Calculated properties

(112̄0) ordered Cd₀.₅Hg₀.₅Te surface (P3m1, No. 156), slab thickness = 4.6 Å; PBEsol; ionisation energy 5.37 eV
Sc₂SeTe₂, neutral tellurium monovacancy (6-fold site) in a sheet, 35-atom simulation cell; PBEsol (remark: doubtful); ionisation energy 5.08 eV
Sn2Ge2SeTe3 (Pm), sheet, 1 layer; HSE06@PBE (remark: doubtful: the step to a band edge, which was taken from another method's bands, may not hold here); ionisation energy 4.04 eV
(100) K₅Sr₂Bi₃ surface (I4/mmm, No. 139), slab thickness = 11.5 Å; PBEsol; ionisation energy 2.69 eV
Al2NP (P3m1), (11-20) surface, 7.0 Å film; SCAN; ionisation energy 5.56 eV
InGa₅Te₅Se (Cm, No. 8), freestanding sheet, thickness 1 layer; HSE06@PBE (remark: doubtful); ionisation energy 5.48 eV
(112̄0) Sn₂GeSeTe₂ surface (P3m1, No. 156), slab thickness = 8.7 Å; r2SCAN; ionisation energy 4.89 eV
(001) monoclinic PbCrO₄ surface, slab thickness = 6.9 Å; AM05 (remark: doubtful); ionisation energy 7.20 eV